{"compound": "orthorhombic La2PdAg3", "space_group": "Pmm2", "method": "DFT-r2SCAN", "remark": "elastically unstable", "mass density [g/cm^3]": 8.09}
{"compound": "Ba2Mg3ZnSn4", "space_group": "P-4m2", "method": "DFT-r2SCAN", "mass density [g/cm^3]": 5.21}
{"compound": "monoclinic FeP2O7", "space_group": "P21/m", "method": "r2SCAN+U", "mass density [g/cm^3]": 2.71}
{"compound": "orthorhombic BaSr5Ca6", "space_group": "Immm", "method": "DFT-r2SCAN", "mass density [g/cm^3]": 2.24}
{"compound": "monoclinic LaAsS3", "space_group": "P21/m", "method": "DFT-r2SCAN", "remark": "elastically unstable", "mass density [g/cm^3]": 4.47}
{"compound": "tetragonal Ag5BiF8", "space_group": "I-4", "method": "DFT-r2SCAN", "mass density [g/cm^3]": 7.62}
{"compound": "tetragonal Ba2Rh3PdSb4", "space_group": "P-4m2", "method": "DFT-r2SCAN", "mass density [g/cm^3]": 8.32}
{"compound": "Sr2MgPt4As3", "space_group": "P-4m2", "method": "DFT-r2SCAN", "mass density [g/cm^3]": 9.98}
{"compound": "tetragonal Tl3Re2OCl10", "space_group": "I4/mmm", "method": "r2SCAN+rVV10", "mass density [g/cm^3]": 5.41}
{"compound": "tetragonal In8Ga3Sn4", "space_group": "P-4m2", "method": "DFT-r2SCAN", "mass density [g/cm^3]": 6.95}
{"compound": "tetragonal NiPt6Cu", "space_group": "P4/mmm", "method": "DFT-r2SCAN", "mass density [g/cm^3]": 18.7}
{"compound": "tetragonal Ca2Pt4CuSb3", "space_group": "P-4m2", "method": "DFT-r2SCAN", "mass density [g/cm^3]": 10.1}
{"compound": "tetragonal Ag2RuF6", "space_group": "P42/mnm", "method": "DFT-r2SCAN", "mass density [g/cm^3]": 5.10}
{"compound": "monoclinic Ca3V2O7", "space_group": "Cm", "method": "r2SCAN+U", "mass density [g/cm^3]": 4.00}
{"compound": "monoclinic Zn2In2Sn", "space_group": "P2/m", "method": "DFT-r2SCAN", "remark": "elastically unstable", "mass density [g/cm^3]": 7.08}
{"compound": "tetragonal Ni3Pt", "space_group": "I4/mmm", "method": "DFT-r2SCAN", "mass density [g/cm^3]": 13}